We ran DFT-r2SCAN on V₅Mo₄Zn (P4/mmm, no. 123) and found that its mean Bader charge (V) is 0.67 e, its mean Bader charge (Mo) is -0.66 e and its mean Bader charge (Zn) is -0.71 e. When YPt₄In₄ (P6₃/mmc, no. 194) is calculated with DFT-r2SCAN, the mean Bader charge (Y) is 1.84 e, the mean Bader charge (Pt) is -1.16 e and the mean Bader charge (In) is 0.70 e. We ran DFT-r2SCAN on MgIrZn₂ (Fm-3m, no. 225) and found that its mean Bader charge (Mg) is 1.63 e, its mean Bader charge (Ir) is -1.65 e and its mean Bader charge (Zn) is 0.01 e. When Sc4Ag2In5 (P2/m) is calculated with DFT-r2SCAN, the mean Bader charge (Sc) is 1.44 e, the mean Bader charge (Ag) is -1.06 e and the mean Bader charge (In) is -0.73 e. We ran DFT-r2SCAN on BaTaO2N (P4/mmm) and found that its mean Bader charge (Ba) is 1.53 e, its mean Bader charge (Ta) is 2.83 e, its mean Bader charge (O) is -1.35 e and its mean Bader charge (N) is -1.66 e. When Mg₅Rh₂Ag (Pbam, no. 55) is calculated with DFT-r2SCAN, the mean Bader charge (Mg) is 1.51 e, the mean Bader charge (Rh) is -2.82 e and the mean Bader charge (Ag) is -1.91 e. When ordered Sn₀.₇₅Ge₀.₂₅Te (P4/mmm, no. 123) is calculated with r2SCAN+rVV10, the mean Bader charge (Sn) is 0.68 e, the mean Bader charge (Ge) is 0.45 e and the mean Bader charge (Te) is -0.63 e. We ran DFT-r2SCAN on YPt₂Ga₂ (I4/mmm, no. 139) and found that its mean Bader charge (Y) is 1.88 e, its mean Bader charge (Pt) is -1.51 e and its mean Bader charge (Ga) is 0.57 e. We ran DFT-r2SCAN on Rb₂PaUO₆ (P4/mmm, no. 123) and found that its mean Bader charge (Rb) is 0.84 e, its mean Bader charge (Pa) is 2.96 e, its mean Bader charge (U) is 2.80 e and its mean Bader charge (O) is -1.24 e. We ran r2SCAN+U on Ba₂V₅O₈(PO₄)₄ (Cm, no. 8) and found that its mean Bader charge (Ba) is 1.72 e, its mean Bader charge (V) is 2.30 e, its mean Bader charge (P) is 3.89 e and its mean Bader charge (O) is -1.27 e. We ran DFT-r2SCAN on Sc₃AuZn₂ (P4/mmm, no. 123) and found that its mean Bader charge (Sc) is 1.52 e, its mean Bader charge (Au) is -1.79 e and its mean Bader charge (Zn) is -1.38 e. We ran DFT-r2SCAN on NbV₂Pd₈ (C2/m, no. 12) and found that its mean Bader charge (Nb) is 1.52 e, its mean Bader charge (V) is 1.18 e and its mean Bader charge (Pd) is -0.48 e. When FeCo (P-3m1, no. 164) is calculated with DFT-r2SCAN, the mean Bader charge (Fe) is 0.19 e and the mean Bader charge (Co) is -0.19 e. When MgIr (C2/m, no. 12) is calculated with DFT-r2SCAN, the mean Bader charge (Mg) is 1.60 e and the mean Bader charge (Ir) is -1.60 e. When MnPt₈Al₂ (C2/m, no. 12) is calculated with DFT-r2SCAN, the mean Bader charge (Mn) is 1.10 e, the mean Bader charge (Pt) is -0.70 e and the mean Bader charge (Al) is 2.23 e. We ran DFT-r2SCAN on RbCuH₂F₈ (C2/m, no. 12) and found that its mean Bader charge (Rb) is 0.94 e, its mean Bader charge (Cu) is 1.92 e, its mean Bader charge (H) is 0.75 e and its mean Bader charge (F) is -0.55 e. When Au₂AgAl (I4/mmm, no. 139) is calculated with DFT-r2SCAN, the mean Bader charge (Au) is -0.91 e, the mean Bader charge (Ag) is 0.14 e and the mean Bader charge (Al) is 1.68 e. When NbNiIr (P6₃/mmc, no. 194) is calculated with DFT-r2SCAN, the mean Bader charge (Nb) is 1.48 e, the mean Bader charge (Ni) is -0.40 e and the mean Bader charge (Ir) is -1.08 e. When SrAgSbS₃ (P2₁/m, no. 11) is calculated with DFT-r2SCAN, the mean Bader charge (Ag) is 0.29 e, the mean Bader charge (Sr) is 1.55 e, the mean Bader charge (Sb) is 1.29 e and the mean Bader charge (S) is -1.04 e. When CaSbO2I (P21/m) is calculated with DFT-r2SCAN, the mean Bader charge (Ca) is 1.59 e, the mean Bader charge (Sb) is 1.87 e, the mean Bader charge (O) is -1.36 e and the mean Bader charge (I) is -0.74 e. When Rb3MoF6 (P21/c) is calculated with r2SCAN+U, the mean Bader charge (Rb) is 0.91 e, the mean Bader charge (Mo) is 2.15 e and the mean Bader charge (F) is -0.81 e. When CaLa₂MgN (P4/mmm, no. 123) is calculated with r2SCAN+rVV10, the mean Bader charge (Ca) is 1.25 e, the mean Bader charge (La) is 0.97 e, the mean Bader charge (Mg) is -1.30 e and the mean Bader charge (N) is -1.90 e. We ran DFT-r2SCAN on MgNiB4 (Pbam) and found that its mean Bader charge (Mg) is 1.72 e, its mean Bader charge (Ni) is 0.25 e and its mean Bader charge (B) is -0.49 e. When C₂H₄CdN₈O₂ (P-1, no. 2) is calculated with r2SCAN+rVV10, the mean Bader charge (Cd) is 1.37 e, the mean Bader charge (C) is 1.08 e, the mean Bader charge (O) is -1.26 e, the mean Bader charge (N) is -0.44 e and the mean Bader charge (H) is 0.64 e.